Formula & Symmetry & Case & Method & Remark & Result \\
\hline
a-InGaO (In:Ga = 1:1) & - & O atom (bonded to 2 In and 1 Ga; 2.87 Å from the defect) at interstitial H (charge -1; as H on metal; nearest metals Ga at 1.8 Å, In at 2.0 Å, In at 2.7 Å, In at 3.1 Å and In at 3.4 Å) & HSE06 on r2SCAN geometries & such values missed their lab check; a learned potential made the glass; usually not the lowest form at this charge; includes a lasting rearrangement of the glass; the sign means little, as η is near 1 & oxygen-17 quadrupolar coupling C_Q -3.47 MHz \\
clean molybdenum (110) surface & - & ordered monolayer of the phosphonic acid C6H7O3P (R-PO(OH)2 → RPO3H* + ½ H2, R = phenyl) & BEEF-vdW on rev-vdW-DF2 geometries & not checked against measurements; a small difference, which magnifies errors & ΔE per added molecule (3.58 → 4.09 molecules/nm², ΔE < 0 favorable) -3.1 eV; ΔE per added molecule (4.09 → 4.77 molecules/nm², ΔE < 0 favorable) -2.4 eV \\
unsupported 6-cation-layer slab model of the brookite TiO2 (001) surface & - & orientation given for a 9.2 × 5.4 × 5.1 Å bulk cell, each surface carrying 2 adsorbed NH3 per 50 Å² & one-shot HSE06 on r2SCAN+rVV10 orbitals and geometries & this method missed its lab check; sensitive to the arrangement of H; the k-mesh can miss a band edge & ionisation potential from the bulk valence band maximum averaged over the two faces 6.85 eV \\
gas-phase dissociative electron attachment e⁻ + Al(C5Me5)Me2 → AlMe2⁻ + C5Me5 & - & - & ωB97M-V//ωB97X-D3(BJ) & not checked against measurements & thermochemical threshold E_th(0 K) 2.47 eV \\
reaction AlH3(N(CH3)3)* → AlH2(N(CH3)3)* + H* on Ir(111) precovered with 11.6 Al per nm² & - & 1.03 nm² of surface per periodic cell & harmonic transition-state theory on rev-vdW-DF2 & this method missed its lab check on clean surfaces' barriers; the surface itself rearranges; the search may have missed a lower arrangement of the layer; no saddle, as the path falls straight to the products; may be too fast, as any rise to the separated fragments isn't counted & log10 of the fraction of gas-phase collisions with the surface that lead to reaction at 300 °C 0.0 \\
wurtzite-type AlN containing Hf at 6.25% of cation sites and charge-balancing cation vacancies at 2.08% of cation sites & - & (0001) film, +3% epitaxial strain, one Al44Hf3N48 SQS supercell & DFT-LDA & the same calculation in r2SCAN+rVV10 missed its lab check & thickness-extensional coupling factor squared, k_t² 27.4 % \\
As–Zr pair (neutral atoms, isolated) & - & lowest electronic state found, unrestricted calculation & scalar-relativistic Hartree-Fock & unlike r2SCAN's & net number of unpaired spins at a separation of 1 Å 3 \\
Rh thermal ALD on Rh(111) (precursor: Rh(C5H4Et)(CO)2, reactant: (CH3)3CNH2) & - & doses: 10 Pa for 2 s then 100 Pa for 10 s, with 5 s purges & a mean-field microkinetic model on RPBE//rev-vdW-DF2 (worse than guessing on published processes) & this model missed its lab check; the model has no sink for the precursor's carbon, so any that stays limits growth; unlimited, CVD-like growth from an endless supply of gas, with solid C favoured & net growth per cycle of rhodium at a deposition temperature of 200 °C 15 atoms/nm²; net growth per cycle of rhodium at a deposition temperature of 300 °C 220 atoms/nm²; net growth per cycle of rhodium at a deposition temperature of 400 °C 190 atoms/nm² \\
amorphous InGaZnO4 of low density (5.24 g/cm³) & - & O atom (bonded to 2 Ga and 1 Zn; 2.83 Å from the defect) at an O vacancy holding one H (charge -1; as H on metal; the missing O was bonded to 2 Ga and 1 Zn; nearest metals Ga at 1.8 Å, Ga at 1.9 Å, Zn at 2.4 Å, Zn at 3.1 Å and Zn at 3.3 Å) & LAK on r2SCAN geometries & such values missed their lab check; a learned potential made the glass; metals trap two of the electrons, and in HSE06 such forms are almost never as stable as charge +1 & oxygen-17 quadrupolar coupling C_Q 4.22 MHz \\
TiN(111) with θ(O) = 1 at the next N sites and θ(H) = 1/3 on top of the O & - & reaction O-H* + Hf(NO3)4 → O-Hf(NO3)3* + HNO3, cell footprint 0.93 nm² & rev-vdW-DF2//r2SCAN+rVV10 & r2SCAN+rVV10 missed its lab check on barriers; a lower path may exist; includes a rearrangement of the surface & energy barrier with respect to the adsorbed state 1.18 eV \\
beta-silicon nitride & - & vacancy–Ge complex (Va_N–Ge_Si), charge -1, on the N site with 3 Si at 1.73 to 1.74 Å, atom: Si with 3 N at 1.73 to 1.80 Å, 1.7 Å from the defect & HSE06 ΔSCF on r2SCAN geometries & such values missed their lab check; the frozen core may make Si's shifts 10 to 20% too large & Si 2p binding energy shift with respect to the pristine bulk -1.50 eV \\
the second transition state in the aqueous cleavage of the Hf-O bond of Hf(OH)3-OZr(OH)3 (a cluster model of doped or mixed HfO2) by HCl & - & 3 further explicit waters, etchant at 1 mol/L, its parts already together, a path on which the metal first binds the new group; at this point: Hf-O breaks & B3LYP-D4/C-PCM & - & Hf–O(leaving group) distance 3.346 Å; absolute value of the imaginary frequency 123 cm-1 \\
amorphous In-Ga-Zn-O (In:Ga:Zn = 5:1:3) & - & O atom (bonded to 1 In and 2 Ga at 1.84 to 2.16 Å), non-defective cell, melt-quench realization 1 & r2SCAN with semicore states & such values missed their lab check; a learned potential made the glass & oxygen-17 quadrupolar coupling C_Q 5.38 MHz \\
gaseous Au(CO) & - & name: carbonylgold & ωB97M-V//ωB97X-D3(BJ) & - & Au 6s component of the MO hosting the attached electron after geometry relaxation of the anion 88 %; C 2p component of the MO hosting the attached electron after geometry relaxation of the anion 5 %; RMS radius of the excess-electron orbital in the relaxed anion 2.0 Å \\
electron-induced dipolar dissociation of gaseous AlF(NH2) into F⁻ and Al(NH2)⁺ & - & - & r2SCAN-D4//ωB97X-D3(BJ) & not checked against measurements & thermochemical threshold E_th(0 K) 10.09 eV \\
diamond cubic Si & Fd-3m & interstitial Sc, net spin 0 μB at charge +3 and 1 μB at charge +2 & HSE06 hybrid DFT & such energies were too low in their lab check & E_em for electron capture at q = +3 (vertical, if radiative) 0.97 eV; vertical excitation energy from the defect level to the CBM, initial charge state +2 1.09 eV; photon energy of vertical emission on hole capture at charge +2, if radiative 0.05 eV; optical ionization energy (vertical) for hole detrapping from charge +3 0.17 eV \\
AlCl3 on amorphous SiO2 with 4.1 OH/nm² & - & coverage 0.69 × 10¹⁴ cm⁻², molecular state & RPA@PBEsol//r2SCAN+rVV10 & not checked against measurements; one small patch, and a learned potential made the glass; counts from the monomer, though the vapour can be largely dimers; the surface is metastable, as it has a lower form & adsorption energy (negative if bound) -1.62 eV \\
gaseous W(SiH3O)(OH)Cl2 & - & - & ωB97X-D3(BJ) & - & permanent dipole moment 2.24 D \\
alpha-Al2O3 & R-3c & interstitial Ni & DD-RSH-CAM & a lower state may be missing; less sure for a partly filled d or f shell; the host's gap may be too wide; this method missed its lab check & charge-state transition level (3+/2+) referenced to the VBM 0.82 eV; charge-state transition level (3+/2+) under the CBM 9.16 eV; charge-state transition level (2+/1+) referenced to the VBM 6.75 eV; charge-state transition level (2+/1+) under the CBM 3.23 eV; charge-state transition level (1+/2-) referenced to the VBM 8.87 eV; charge-state transition level (1+/2-) under the CBM 1.11 eV \\
(112) slab of tetragonal WSi2 with one Ta atom substituted at the W site 3.1 Å below its Si-terminated surface & - & - & BEEF-vdW on rescaled rev-vdW-DF2 geometries & the same calculation in rev-vdW-DF2 missed its lab check on pure metals & substitution energy E_sub (Ta on the W site, elemental solid reference states) -0.08 eV; E_seg (vs. equivalent site 5.1 Å deep, negative when this site is preferred) -0.02 eV \\
HZO & Pc & Cr interstitial migration, an ordered alloy, path: the lowest for long-range travel along one line, charge 0 & HSE06 hybrid DFT & a change of spin could lower the barrier; a rival form or path lies close; the supercell may bias an open shell's anisotropy; not checked against measurements & lowest principal value of the migration dipole tensor, P_saddle − ⟨P_ground⟩ with the ground state averaged over its orientations (positive when it dilates the lattice) -1.7 eV; intermediate principal value of the saddle-point elastic dipole tensor relative to the orientation-averaged ground state (positive = expansive) 7.4 eV; maximum eigenvalue of the elastic dipole difference P_saddle − ⟨P_gs⟩, with ⟨ ⟩ the average over orientations (positive = expansive) 22.9 eV \\
S–Ar pair (neutral atoms, isolated) & - & lowest state found, referenced to the free atoms & scalar-relativistic LDA & not checked against measurements & potential energy of interaction with the atoms 1 Å apart 79.48 eV; potential energy of interaction with the atoms 1.1 Å apart 49.81 eV; potential energy of interaction with the atoms 1.2 Å apart 30.99 eV; potential energy of interaction with the atoms 1.3 Å apart 19.18 eV; potential energy of interaction with the atoms 1.4 Å apart 11.80 eV; potential energy of interaction with the atoms 1.5 Å apart 7.203 eV \\
Si2* ⟶ 2 Si* on RuAl(100) with Al termination & - & - & r2SCAN+rVV10//rev-vdW-DF2 & the same calculation in rev-vdW-DF2 missed its lab check & activation energy from the adsorbed reactant 1.05 eV \\
amorphous In-Ga-Zn-O (In:Ga:Zn = 1:2:1) & - & In atom (bonded to 5 O at 2.06 to 2.37 Å), non-defective cell, melt-quench realization 2 & r2SCAN with semicore states & such values missed their lab check, which had only other elements; a learned potential made the glass & ¹¹⁵In nuclear quadrupole coupling constant (C_Q) -262 MHz \\
gaseous BrF5⁻ & - & doublet, anion of: bromine pentafluoride & ωB97X-D3(BJ) & - & ZPE correction 0.234 eV; lowest harmonic vibrational frequency 123 cm-1; highest normal-mode frequency (harmonic) 555 cm-1 \\
monoclinic (P21/c) ZrO2 with Sc on 6.25% of the cation sites, compensating vacancies on 1.56% of the O sites and uncompensated vacancies on 1.56% of the O sites & - & stress-free, one quasi-random Zr30Sc2O62 cell & r2SCAN+rVV10 & not checked against measurements & shortest pseudocubic lattice parameter 5.133 Å; length of the middle pseudocubic axis 5.220 Å; longest pseudocubic lattice constant 5.284 Å \\
C & Fd-3m & Nb on C's site, charge -1, 2 unpaired electrons, no free-carrier scattering, 1e20 defects/cm³ & PBEsol (partly with r2SCAN force constants) + T-matrix and Boltzmann transport & the same calculation in r2SCAN missed its lab check on dopants that give free carriers; leaves out scattering by the defect's spin or reorientation; from a small supercell, whose images affect the defect strongly & mean defect-induced phonon scattering rate at 4 THz 61 ns⁻¹; mean defect-induced phonon scattering rate at 6 THz 56 ns⁻¹; mean defect-induced phonon scattering rate at 8 THz 33 ns⁻¹; mean defect-induced phonon scattering rate at 12 THz 75 ns⁻¹; mean defect-induced phonon scattering rate at 16 THz 170 ns⁻¹; mean defect-induced phonon scattering rate at 24 THz 130 ns⁻¹ \\
palladium silicide & P-62m & free-standing [2-1-10] NW (diameter 0.47 nm), 8 atoms per unit cell, composition Pd5Si3, T = 300 K, transport along the wire axis & PBEsol + non-self-consistent spin-orbit coupling on rescaled r2SCAN geometries & not checked against measurements; partly reconstructed from the ideal cut; functionals differ widely on its moments & conductance in the ballistic limit 1.50 G₀; specific ballistic conductance G_b/A 0.672 ×10¹⁵ S/m²; ballistic conductance per unit area relative to bulk 1.92; CRTA conductivity divided by the bulk value at identical τ 1.22 \\
SiO* on the Si-terminated RhSi(011) surface (MnP structure type, axes b < a < c) & - & - & RPBE//rev-vdW-DF2 & the same calculation in rev-vdW-DF2 missed its lab check & adsorption energy E_ads (negative = bound) -2.41 eV; formation energy E_f with respect to gaseous H2O, SiH4 and H2 -1.06 eV \\
the gas-phase reaction SeMe(NEt2) → SeMe + NEt2 & - & - & ωB97M(2)//PBE0-D3(BJ) & not checked against measurements & BDE at 298 K 206.5 kJ/mol \\
electron-induced dipolar dissociation of gaseous ScFCl2 into F⁻ and ScCl2⁺ & - & - & B2GP-PLYP-D3(BJ)//ωB97X-D3(BJ) & not checked against measurements & thermochemical threshold E_th(0 K) 10.54 eV \\
the gas-phase dissociative electron attachment e⁻ + PH2(NHMe) → PH2 + NHMe⁻ & - & - & B2GP-PLYP-D3(BJ)//ωB97X-D3(BJ) & not checked against measurements & thermochemical threshold E_th(0 K) 2.63 eV \\